Simulation summary

Compound & Symmetry & Case & Method & Result \\
\hline
Cd₃MgO₄ & No. 215 & +1.5% uniaxial strain along [110], other dimensions held & DFT (r2SCAN) & calculated band gap 0.8 eV \\
Al₂Co & No. 123 & - & DFT (r2SCAN) & volume 15 Å³ per atom \\